DFT results

compound & case & method & rise of the N (at 5.98 fs) [Å] & rise of the N (at 12.76 fs) [Å] & rise of the N (at 19.92 fs) [Å] & rise of the N (at 31.91 fs) [Å] & rise of the N (at 47.44 fs) [Å] & rise of the N (at 64.29 fs) [Å] \\
\hline
clean Cu(111) + 6.1 N/nm² & recoil ejection of N from the surface, single trajectory, N bonded to 4 Cu atoms of the slab and 0.16 Å lower than the highest atom, given 6.124 eV of kinetic energy along the outward normal, 0.66 nm² supercell, T = 0 K & r²SCAN molecular dynamics & 0.54 & 1.07 & 1.50 & 2.02 & 2.54 & 3.00 \\